Calculated properties

## Cu5Mg3 (space group No. 123)
DFT-r2SCAN results
nearest-neighbour spacing d(Cu–Cu): 2.48 Å
minimum magnesium–copper bond distance d_min: 2.70 Å

## AlV3Zr2 (space group No. 166)
DFT-r2SCAN results
resistivity × MFP, worst axis: 28.9 ×10⁻¹⁶ Ω m²

## Fr2NaCmI6 (space group Fm-3m)
r2SCAN+rVV10 results
number of electrons in occupied 6d states per curium atom: 1.9
number of electrons in occupied 5f states per curium atom: 7.2
occupied Cm 5f band center relative to the VBM: -2.41 eV
number of electrons in occupied 5p states per I atom: 5.5
band center ε_5p − E_VBM of occupied I states: -1.13 eV

## Re3Er2Si5 (space group No. 128)
DFT-r2SCAN results
minimum rhenium–silicon bond distance d_min: 2.45 Å
minimum erbium–silicon bond distance d_min: 2.83 Å